Calculated properties

* AlO6SbSi (space group P321): r2SCAN+rVV10 heat of formation -2.59 eV per atom